- tetragonal AgHfPd2 (space group P4/mmm, no. 123): r²SCAN ΔEf -0.57 eV per atom
- monoclinic ordered Hg0.5Zn0.5Se0.5S0.5 (space group Cc, no. 9), uniaxial strain ε = +2.4% along [010]: r²SCAN minimum optical phonon frequency ω_min at the Γ point (imaginary modes negative) 32.53 cm^-1
- trigonal In3Al2GaSb6 (space group P31m, no. 157), -0.75% (0001) biaxial strain: HSE06 cell volume per atom 31.7 A^3/atom
- orthorhombic GeTa3C3Sn (space group Amm2, no. 38): OFR2 (remark: doubtful: it includes the strain energy of another functional's geometry) ΔEf 0.29 eV per atom